DFT results

[RPBE//rev-vdW-DF2] reaction CH3OH* → CH3* + OH* on Ru(0001) precovered with 1.3 dmpd per nm², 1.59 nm² cell, dmpd: 2,4-dimethylpentadienyl (remark: a structure isn't fully relaxed; the clean surface's cell may differ in width): energy of the transition state less that on the clean surface, both relative to the gas = -0.16 eV